Simulation summary

When Ta3CuAu2Zn6 in Cmmm is calculated with PBEsol+SOC, the density of states within about 0.4 eV of the Fermi level is 0.376 states/eV per atom.
When TaSn₃SSe₇ in P3m1, no. 156 is calculated with HSE06+D3(BJ), the density of states within about 0.4 eV of the Fermi level is 0.158 states/eV per atom.
When HfTiVN₄ in Cmc2₁, no. 36 is calculated with DFT (LDA), the density of states within about 0.4 eV of the Fermi level is 0.320 states/eV per atom.
When Y₃Co₃Ge in Cmcm, no. 63 is calculated with DFT (PBEsol), the density of states within about 0.4 eV of the Fermi level is 1.095 states/eV per atom, the shear modulus (Hill average) is 31.45 GPa, the Young's modulus (Hill average) is 85.65 GPa, the Poisson's ratio (Hill average) is 0.362, the longitudinal speed of sound in a polycrystal is 4.602 km/s and the transverse speed of sound in a polycrystal is 2.143 km/s.
We ran r2SCAN+rVV10 on NbPt4Se10 in C2/m and found that its density of states within about 0.4 eV of the Fermi level is 0.347 states/eV per atom.
We ran OFR2 on CrRh₂Ni₉ in P4/mmm, no. 123 and found that its density of states within about 0.4 eV of the Fermi level is 1.545 states/eV per atom, its spin polarisation near the Fermi level is -14.97 % and its largest spin moment on one atom is 2.383 μB.
We ran DFT (r2SCAN) on La₂FeHgO₆ in R3̄, no. 148 (R-3 order with 57% unlike pairs) (remark: doubtful: the cells may be in different spin or electronic states, so their differences needn't come from the stated change) and found that its density of states within about 0.4 eV of the Fermi level is 0.362 states/eV per atom, its spin polarisation near the Fermi level is -43.09 % and its largest spin moment on one atom is 2.322 μB.
We ran DFT (r2SCAN) on La2CuO4 in Cmce and found that its density of states within about 0.4 eV of the Fermi level is 0.141 states/eV per atom.
When CrAu₃ in Pm3̄m, no. 221 (spins up-up-down) is calculated with DFT (PBEsol), the density of states within about 0.4 eV of the Fermi level is 0.449 states/eV per atom, the spin polarisation near the Fermi level is 1.56 %, the largest spin moment on one atom is 3.674 μB and the energy relative to the parallel start is 23.26 meV per Cr atom.
When Ta₄MoSSe₉ in R3m, no. 160 (+2.4% biaxial strain in the (0001) plane) is calculated with rVV10, the density of states within about 0.4 eV of the Fermi level is 0.582 states/eV per atom, the energy relative to the unstrained cell is 14.93 meV/atom and the mean in-plane stress, positive in tension is 4.345 GPa.
We ran vdW-DF2 on PtNiAl₂ in Pm3̄m, no. 221 and found that its density of states within about 0.4 eV of the Fermi level is 0.400 states/eV per atom.
When HfFe₄Al₈ in I4/mmm, no. 139 (at 5 GPa) is calculated with r2SCAN+rVV10, the density of states within about 0.4 eV of the Fermi level is 0.413 states/eV per atom, the spin polarisation near the Fermi level is -23.91 % and the largest spin moment on one atom is 1.735 μB.
We ran DFT (PBEsol) on HfZrTa₄Mo₂C₆ in Pm, no. 6 and found that its density of states within about 0.4 eV of the Fermi level is 0.324 states/eV per atom.
We ran DFT (PBEsol) on MgPd₂Si₂ in Cmcm, no. 63 and found that its density of states within about 0.4 eV of the Fermi level is 0.299 states/eV per atom.
When U₄B₃C₅ in Pmm2, no. 25 (+1.2% uniaxial strain along [100]) is calculated with rVV10+SOC, the density of states within about 0.4 eV of the Fermi level is 1.361 states/eV per atom.
We ran r2SCAN+D3(BJ) on W2Re2S7Se in P3m1 (at 2 GPa) and found that its density of states within about 0.4 eV of the Fermi level is 0.452 states/eV per atom.
When HfMn₂Zn₃ in P4/mmm, no. 123 is calculated with hybrid DFT (HSE06), the density of states within about 0.4 eV of the Fermi level is 0.391 states/eV per atom and the largest spin moment on one atom is 4.420 μB.
When Ba₈InN₄ in R3̄m, no. 166 (on the lattice of Sr8InN4) is calculated with DFT (PBEsol) (remark: doubtful: the average over energy may be far from the value at the Fermi level itself, and can even change the other way), the density of states within about 0.4 eV of the Fermi level is 0.569 states/eV per atom.
We ran r2SCAN-L on WMnFeGa in P4₂22, no. 93 (at 15 GPa) and found that its density of states within about 0.4 eV of the Fermi level is 0.466 states/eV per atom.
We ran r2SCAN+D3(BJ) on TiTa₂NbS₈ in P2/m, no. 10 (+5.4% shear strain between [100] and [001]) and found that its density of states within about 0.4 eV of the Fermi level is 0.471 states/eV per atom, its energy relative to the unstrained cell is 3.207 meV/atom and its shear stress is 0.998 GPa.
When Nb4Te5S3 in Cm is calculated with optB88-vdW, the density of states within about 0.4 eV of the Fermi level is 0.715 states/eV per atom.
We ran SCAN on HfTi₂PdNi₃P₄ in Pm, no. 6 (at 4 GPa) and found that its density of states within about 0.4 eV of the Fermi level is 0.326 states/eV per atom.
We ran hybrid DFT (HSE06) on B₁₃C₂ in R3̄m, no. 166 and found that its density of states within about 0.4 eV of the Fermi level is 0.173 states/eV per atom, its shear modulus (Hill average) is 131.1 GPa, its Young's modulus (Hill average) is 331.0 GPa, its elastic constant C11 is 541.6 GPa, its elastic constant C12 is 122.5 GPa and its elastic constant C13 is 74.74 GPa. In the lab, it shows a shear modulus of 203 GPa and a Young's modulus of 480 GPa.
When Fe₈Au in Immm, no. 71 (no spin) is calculated with DFT (PBEsol) (remark: doubtful: the cells may differ in a second way, such as a distortion that only some of them made, so their differences needn't come from the stated change), the density of states within about 0.4 eV of the Fermi level is 1.553 states/eV per atom and the energy relative to the ferromagnetic start is 91.49 meV per Fe atom.
When Ca₄Co₃Ir₃Pb₂ in R3̄m, no. 166 (+3% biaxial strain in the (0001) plane, other dimensions held) is calculated with TASK, the density of states within about 0.4 eV of the Fermi level is 0.657 states/eV per atom, the spin polarisation near the Fermi level is -31.63 % and the largest spin moment on one atom is 1.979 μB.
When NbMo₃S₇Se in P3m1, no. 156 is calculated with DFT (LDA), the density of states within about 0.4 eV of the Fermi level is 0.208 states/eV per atom.
When Ge₅S₂Se₄Te₄ in P3m1, no. 156 is calculated with HSE06+D3(BJ), the density of states within about 0.4 eV of the Fermi level is 0.342 states/eV per atom.
We ran r2SCAN+rVV10 on Hf4NbS8Te2 in P3m1 (+2% uniaxial strain along [11-20], other dimensions held) and found that its density of states within about 0.4 eV of the Fermi level is 0.290 states/eV per atom, its energy relative to the unstrained cell is 3.572 meV/atom and its uniaxial stress, positive in tension is 2.474 GPa.
We ran rev-vdW-DF2 on Sn₃VS₃Se₅ in P3m1, no. 156 and found that its density of states within about 0.4 eV of the Fermi level is 0.503 states/eV per atom, its spin polarisation near the Fermi level is 14.09 % and its largest spin moment on one atom is 1.531 μB.
When MnCu5Al in P4/mmm (on the lattice of MnAu5Al) is calculated with hybrid DFT (HSE06), the density of states within about 0.4 eV of the Fermi level is 0.304 states/eV per atom and the largest spin moment on one atom is 4.706 μB.
When Si2AsP in Amm2 (on the lattice of Ge2AsP) is calculated with DFT (PBEsol), the density of states within about 0.4 eV of the Fermi level is 0.232 states/eV per atom.
We ran DFT (r2SCAN) on Ru₃PtPdNi₇ in Fmmm, no. 69 and found that its density of states within about 0.4 eV of the Fermi level is 1.645 states/eV per atom.